DFT results

| compound | theory | remark | standard deviation over sites of the Fermi level, counted upwards from the conduction band minimum, at which the ion takes two electrons and parts into a neutral O vacancy and a distant ion (charge +1) [eV] |
|---|---|---|---|
| substitutional fluorine impurity (F_O) in amorphous In-Ga-Zn-O of composition In:Ga:Zn = 2:1:3 | HSE | a learned potential made the glass; not checked against measurements; some of the neutral vacancies are shallow in r2SCAN, and may ionise in a larger cell | 0.30 |
| Cl on O's site in amorphous In-Ga-Zn oxide (In:Ga:Zn = 3:1:1) | HSE06 (relaxed in HSE06) | a learned potential made the glass; not checked against measurements; some of the neutral vacancies are shallow in r2SCAN, and may ionise in a larger cell | 0.38 |
| substitutional chlorine impurity (Cl_O) in amorphous In-Ga-Zn-O of composition In:Ga:Zn = 1:2:1 | HSE06 (relaxed in HSE06) | a learned potential made the glass; not checked against measurements; the sites that gave a value needn't be typical | 0.39 |
| F on O's site in amorphous In-Ga-Zn oxide (In:Ga:Zn = 1:1:2) | r²SCAN | a learned potential made the glass; not checked against measurements | 0.19 |